Simulation summary

crystal  space group  case  method  remark  maximum zone-center phonon frequency (no LO-TO splitting) [cm⁻¹]
TaTiGe  I4/mmm  -  SevenNet-0 (machine-learned potential)  without LO-TO splitting  262
Co$_{4}$Hf$_{3}$Ge$_{4}$  Immm  -  SevenNet-l3i5 (machine-learned potential)  without LO-TO splitting  291
Al$_{2}$NiMn  P4/mmm  -  SevenNet-0 (machine-learned potential)  without LO-TO splitting  323
Fe$_{3}$Se  Cmcm  -  PBEsol  without LO-TO splitting  289
Al$_{3}$CuNi  Imm2  -  PET-OMat-S (machine-learned potential)  doubtful: it relaxed to a cell whose proportions differ from the given one's by over 8%; without LO-TO splitting  389
AuInTe2  I-42d  -  PET-OMAD-S+D3(BJ) (machine-learned potential)  without LO-TO splitting  173
Zr$_{2}$Hf$_{2}$C$_{3}$O  R$\bar{3}$m  -  MACE-MPA-0 (machine-learned potential)  without LO-TO splitting  643
Co$_{4}$Ru$_{5}$Nb$_{3}$  Pmmm  -  MACE-MPA-0 (machine-learned potential)  without LO-TO splitting  216
CuCo$_{4}$  I4/m  -  MACE-MPA-0 (machine-learned potential)  without LO-TO splitting  230
PdNi5B2  Immm  -  MACE-MPA-0 (machine-learned potential)  without LO-TO splitting  549
Na2TiWN4  I-4  -  MACE-MPA-0 (machine-learned potential)  without LO-TO splitting  903
Ni$_{2}$Pt$_{2}$Co$_{3}$Pd$_{3}$  P4mm  -  MACE-MPA-0 (machine-learned potential)  without LO-TO splitting  218
Pd2Pt2Ni7  C2/m  -  EAM (force field)  without LO-TO splitting  264
Cd2Zn4SeTe5  P3m1  -  r²SCAN  without LO-TO splitting  220
AlAgPtCu  F$\bar{4}$3m  -  HSE06  without LO-TO splitting  219
NiPd$_{2}$TiGe$_{2}$  P$\bar{4}$m2  -  PET-OMat-S (machine-learned potential)  without LO-TO splitting  289
HfZr7C4O  R3m  -  MACE-MPA-0 (machine-learned potential)  without LO-TO splitting  539
Bi2S2Te  I4/mmm  -  SevenNet-0 (machine-learned potential)  without LO-TO splitting  289
C$_{6}$N$_{6}$O$_{3}$  P2$_{1}$/c  at a pressure of 2 GPa  HSE06+D3(BJ)  without LO-TO splitting  2401
Sn$_{2}$InAuNi$_{8}$  P3m1  -  MACE-MPA-0 (machine-learned potential)  without LO-TO splitting  210
W3MoO12  Cm  -  PET-OMAD-S (machine-learned potential)  without LO-TO splitting  1020
C4H11NO2  P21/c  at 3 GPa  rVV10  without LO-TO splitting  3387
Ti2Ru4Ni2B  I4/mmm  -  MACE-MPA-0 (machine-learned potential)  without LO-TO splitting  626
Sc2S2Te  P-3m1  -  r²SCAN  without LO-TO splitting  312
Ag$_{3}$Au$_{4}$Mn$_{2}$  C2/m  -  PET-OMat-S (machine-learned potential)  without LO-TO splitting  163
FePd2  Pnma  -  EAM (force field)  without LO-TO splitting  231
LiBa2AgP2  P-6m2  -  SOGGA11  without LO-TO splitting  346
SrLi$_{2}$Hg$_{2}$P$_{2}$  R$\bar{3}$m  -  MACE-MPA-0 (machine-learned potential)  without LO-TO splitting  330
HfZr4Ag  P4/mmm  -  PBEsol  without LO-TO splitting  186
Li2HPSe4  P1  -  PET-OMat-S (machine-learned potential)  without LO-TO splitting  2191
InGdS$_{2}$  R$\bar{3}$m  -  MACE-MPA-0 (machine-learned potential)  without LO-TO splitting  247
In$_{3}$Pt$_{2}$Co  P$\bar{3}$m1  -  PBEsol  without LO-TO splitting  168